optB88-vdW gives Ca2 In1 [Pnma, no. 62] (+2% biaxial strain in the (001) plane) a calculated E_g of 0.00 eV.

HSE predicts that Li2Se2SbPS2 [Pm] has a calculated E_g of 0.00 eV.

GW (G0W0 from r²SCAN) predicts that Cd1 Cl6 Cs1 Ga1 [P312, no. 149] has a calculated E_g of 6.51 eV.

PBEsol0 predicts that Li1 O6 Ti2 Y1 [R3, no. 146] (-0.5% uniaxial strain along [11-20]) has a calculated E_g of 5.55 eV.

HSE predicts that ordered PbSnSe₀.₅Te₁.₅ [C2/m, no. 12] has a calculated E_g of 0.56 eV.

GGA-PBEsol gives triclinic CaGe₂O₅ (+3% biaxial strain in the (010) plane) a calculated E_g of 2.24 eV.

DFT-LDA predicts that C₂₀H₁₄N₂S₆ [P2₁/c, no. 14] has a calculated E_g of 0.83 eV.

PBEsol+DMFT predicts that Mo3VSe4Te4 [Pm] (-3% uniaxial strain along [010]) has a calculated E_g of 0.00 eV.

HSE gives Cd6 S5 Se1 [R3m, no. 160] (at 0.5 GPa) a calculated E_g of 1.76 eV.

B3PW91 gives NaLiCoS2 [Cm] a calculated E_g of 3.01 eV.

HSE predicts that Cs2 K2 Se4 Zr1 [C222, no. 21] has a calculated E_g of 3.21 eV.

WC gives As3 Bi1 K6 Na6 [Cm, no. 8] (on the lattice of K6Na6BiSb3) a calculated E_g of 0.00 eV.